{"compound": "indium monophosphide", "space_group": "F4̄3m", "system": "ordered alloy formed by replacing 1 out of every 4 In atoms with Ga, cell formula In₃GaP₄, SG P4̄3m, charge 0, shear plane (111), shear direction [112̄], other σ_ij = 0", "method": "RPBE", "remark": "not checked against measurements; earlier instabilities weren't tested", "ideal shear strength τ_max (first peak of true stress vs. strain) [GPa]": 4.79, "engineering shear strain at peak shear stress [%]": 35, "change in ideal shear strength relative to the pure host [%]": 8.6}
{"compound": "elemental silicon", "space_group": "Fd3̄m", "system": "ordered alloy formed by replacing 1 out of every 16 Si atoms with O, neutral orthorhombic Imm2 Si₁₅O under [112̄] shear loading on (111), otherwise stress-free", "method": "DFT-PBEsol", "remark": "not checked against measurements; the cell distorts with no load, and only one orientation of that was followed; earlier instabilities weren't tested", "ideal shear strength τ_max (first peak of true stress vs. strain) [GPa]": 5.44, "engineering shear strain at peak shear stress [%]": 24.5, "change in ideal shear strength relative to the pure host [%]": -18.8}
{"compound": "magnesium monoxide", "space_group": "Fm3̄m", "system": "pure shear stress on the (111) plane in the [1̄1̄2] direction", "method": "HSE06 on r²SCAN geometries", "remark": "the same calculation in r2SCAN missed its lab check; in r2SCAN an instability sets in before the peak", "ideal shear strength τ_max (estimated at the strain where the r2SCAN stress peaks) [GPa]": 16.5}
{"compound": "moly disilicide", "space_group": "I4/mmm", "system": "C11b crystal, (110)[11̄1] shear loading, hydrostatic confining pressure held at 4 GPa, other stresses relaxed, stress and strain exclude the hydrostatic preload", "method": "DFT (r2SCAN)", "remark": "not checked against measurements", "ideal shear strength τ_max (first peak of true stress vs. strain) [GPa]": 32.8, "engineering shear strain at peak shear stress [%]": 24.5}
{"compound": "aluminium nitride", "space_group": "P6₃mc", "system": "ordered alloy formed by replacing 1 out of every 8 Al atoms with Sc, wurtzite, charge-neutral Al₇ScN₈ supercell, space group P3m1, (101̄0)[1̄21̄0] shear, other stress components relaxed", "method": "RPBE", "remark": "not checked against measurements; earlier instabilities weren't tested", "ideal shear strength τ_max (first peak of true stress vs. strain) [GPa]": 13.0, "engineering shear strain at peak shear stress [%]": 21, "change in ideal shear strength relative to the pure host [%]": -27.6}
{"compound": "TaN", "space_group": "P-6m2", "system": "WC-type structure, under a constant hydrostatic pressure of 8 GPa, in shear on (0001) along [1-100], other stresses relaxed, stress and strain counted from the hydrostatic state", "method": "RPBE", "remark": "not checked against measurements", "ideal shear strength τ_max (first peak of true stress vs. strain) [GPa]": 27.6, "engineering shear strain at peak shear stress [%]": 15.6}
{"compound": "germanium", "space_group": "Fd3̄m", "system": "pure shear stress on the (111) plane in the [1̄1̄2] direction", "method": "RPBE", "remark": "the same calculation in r2SCAN missed its lab check; in r2SCAN an instability sets in before the peak", "ideal shear strength τ_max (first peak of true stress vs. strain) [GPa]": 7.27}
{"compound": "gallium mononitride", "space_group": "P6₃mc", "system": "ordered alloy formed by replacing 1 out of every 8 Ga atoms with Al, wurtzite, charge-neutral Ga₇AlN₈ supercell, space group P3m1, (101̄0)[1̄21̄0] shear, other stress components relaxed", "method": "DFT (r2SCAN)", "remark": "not checked against measurements; earlier instabilities weren't tested", "ideal shear strength τ_max (first peak of true stress vs. strain) [GPa]": 20.8, "engineering shear strain at peak shear stress [%]": 28, "change in ideal shear strength relative to the pure host [%]": 0.3}
{"compound": "LiNbO3", "space_group": "R3c", "system": "LiNbO3-type structure, in shear on (01-12) along [01-1-1], other stresses relaxed", "method": "DFT-PBEsol", "remark": "the same calculation in r2SCAN missed its lab check; the functionals may not fail in the same way", "ideal shear strength τ_max (first peak of true stress vs. strain) [GPa]": 9.41}
{"compound": "NiSi", "space_group": "Pnma", "system": "MnP-type structure, axes b < a < c, in shear on (101) along [010], other stresses relaxed", "method": "DFT-PBEsol", "remark": "the same calculation in r2SCAN missed its lab check; not well converged with the k-mesh, so an early peak may not be real; the crystal gives way abruptly", "ideal shear strength τ_max (first peak of true stress vs. strain) [GPa]": 12.5}
{"compound": "carbon", "space_group": "Fd3̄m", "system": "pure shear stress on the (110) plane in the [001] direction", "method": "DFT-PBEsol", "remark": "the same calculation in r2SCAN missed its lab check", "ideal shear strength τ_max (first peak of true stress vs. strain) [GPa]": 92.7}
{"compound": "columbium", "space_group": "Im3̄m", "system": "pure shear stress on the (001) plane in the [100] direction", "method": "DFT (r2SCAN)", "remark": "this method missed its lab check; the structure may change to another form before the highest stress; the crystal gives way abruptly", "ideal shear strength τ_max (first peak of true stress vs. strain) [GPa]": 13.0}
{"compound": "Al", "space_group": "Fm-3m", "system": "in shear on (110) along [1-10], other stresses relaxed", "method": "DFT-PBEsol", "remark": "the same calculation in r2SCAN missed its lab check; in r2SCAN an instability sets in before the peak", "ideal shear strength τ_max (first peak of true stress vs. strain) [GPa]": 5.30}
{"compound": "gallium sesquioxide", "space_group": "C2/m", "system": "monoclinic β-gallia structure with a > c > b and β = 104°, sheared along [001̄] on (100), all other stresses zero", "method": "RPBE", "remark": "the same calculation in r2SCAN missed its lab check", "ideal shear strength τ_max (first peak of true stress vs. strain) [GPa]": 11.2}
{"compound": "lanthanum sesquioxide", "space_group": "P3̄m1", "system": "A-type structure, in shear on (10-11) along [-12-10], other stresses relaxed", "method": "DFT-PBEsol", "remark": "the same calculation in r2SCAN missed its lab check; the indices depend on the axes' setting, which may be turned 180° about c from the usual one", "ideal shear strength τ_max (first peak of true stress vs. strain) [GPa]": 4.60}
{"compound": "copper", "space_group": "Fm3̄m", "system": "relaxed shear on the (111) plane in the [112̄] direction at a fixed hydrostatic pressure of −2 GPa, stress and strain measured from equilibrium at that pressure", "method": "DFT (r2SCAN)", "remark": "not checked against measurements", "ideal shear strength τ_max (first peak of true stress vs. strain) [GPa]": 2.27, "engineering shear strain at peak shear stress [%]": 13.1}